Calculated properties

formula & symmetry & functional & remark & highest zone-center phonon [cm⁻¹] \\
\hline
lithium trifluoroberyllate (LiBeF3) & Ama2, no. 40 & r2SCAN+rVV10 & without LO-TO splitting & 882 \\
P4S & Amm2, no. 38 & DFT-r2SCAN & without LO-TO splitting & 480 \\